Simulation summary

Calculations on an O atom (bonded to 1 In and 2 Ga; 2.82 Å from the defect) at interstitial H (charge +1; as a hydroxyl; nearest metals Ga at 2.3 Å, Zn at 2.6 Å, Zn at 2.7 Å, Ga at 2.9 Å and In at 3.1 Å) in low-density amorphous InGaZnO4 (5.53 g/cm³) with r2SCAN (remark: such values missed their lab check; a learned potential made the glass) yield a C_Q(¹⁷O) of 3.62 MHz and an EFG tensor asymmetry of 0.32.